formula; symmetry; case; theory; remark; net spin on the atom (in its Voronoi cell) [electrons]
hexagonal La2O3; P-3m1; N on O's site next to N on O's site, charge -1, spin 1/2, on the O site with 6 La at a mean 2.73 Å and the O site with 4 La at a mean 2.39 Å, about Cs symmetry, nucleus: La with 6 O at 2.35 to 2.74 Å and 1 N at 2.74 Å, 2.74 Å from the atom with the most spin, mean of 2 alike; PBEsol on HSE06 geometries; this charge is never the stable one; 0.012
4H-SiC; -; substitutional S impurity at the C site (S(C)), 4H polytype, charge +1, spin 1/2, on the hexagonal site of C, about Cs symmetry, nucleus: C with 4 Si at 1.84 to 1.89 Å, 1.84 Å from the atom with the most spin; r2SCAN on HSE06 geometries; -; 0.027
monoclinic HfO2; P21/c; Al on Hf's site next to Y on Hf's site, charge -1, spin 1/2, about C1 symmetry, nucleus: Hf with 7 O at 2.03 to 2.28 Å, 3.71 Å from the atom with the most spin; r2SCAN on HSE06 geometries; this charge is never the stable one; -0.001
rutile (TiO2); -; substitutional Re impurity at the Ti site (Re(Ti)), charge 0, spin 3/2, about D2h symmetry, nucleus: Ti with 6 O at 1.92 to 2.00 Å, 2.99 Å from the atom with the most spin, mean of 2 alike; PBEsol on HSE06 geometries; -; 0.046